DFT results

1. InGaO₃ II, uniaxial strain ∥ [0001]: +0.5%: GGA-PBEsol E_strained − E_unstrained 0.150 meV per atom, uniaxial stress (tension positive) 0.975 GPa
2. CrTiCO (space group Cm): GGA-PBEsol ΔE_f -1.33 eV per atom
3. FeNbSe4 (space group P-6m2): LDA average DOS within approximately ±0.2 eV of the Fermi level 0.709 states/eV per atom, spin polarization near the Fermi level -14.05 %, maximum local spin moment 1.704 μ_B
4. ilmenite-type ZnSnO3 (space group R-3), +1% biaxial strain in the (0001) plane: PET-OMat-S (machine-learned potential) (remark: without LO-TO splitting) highest Γ-point phonon frequency 573 cm-1
5. WReS₄ (space group P6̄m2), at 1 gigapascals: LDA average DOS within approximately ±0.2 eV of the Fermi level 0.604 states/eV per atom, maximum local spin moment 0.000 μ_B
6. K₅CuSe₃ (space group P6̄2m): GGA-PBEsol mean atomic volume 34.6 A^3/atom
7. ScGa₂AlO₆ (space group Cm): GLLB-SC (remark: doubtful) reciprocal of the direction-averaged inverse hole effective mass 1.521 m_0
8. GaN, +3% equibiaxial strain in (112̄0): PBE+D3 softest optical mode frequency at q = 0 (negative if unstable) 130.1 cm-1
9. hexagonal Rb₃As, +1% equibiaxial strain in (0001): PBE+D4 (remark: doubtful) average DOS within approximately ±0.2 eV of the Fermi level 0.093 states/eV per atom
10. Fe4CoPtNi4 (space group Pm), +4.5% biaxial strain in the (001) plane: EAM (force field) mean atomic volume 12.1 A^3/atom
11. TiSiO₄ (space group P2), at 5 gigapascals: PBEsol0 calculated E_g^dir 6.248 eV
12. Pt₆GaPb (space group P4/mmm): PET-OMAD-S (machine-learned potential) mean atomic volume 15.8 A^3/atom